crystal	case	theory	remark	final-state (screening) part of the Al 2p3/2 shift (relative to the substrate's own line) [eV]
AlN(0001) with 0.75 F per top-layer Al atom	surface Al atom (bonded to 3 N, and to N of the adsorbate; 1.9 Å below the adsorbate-free surface's top heavy atom) beside intact adsorbed aniline, areal coverage of 1.00 per square nanometer	r2SCAN ΔSCF on r2SCAN+rVV10 geometries	its lab check passed, but had no case like this; the slab has an unscreened polarization field; a bond of the surface opens	0.11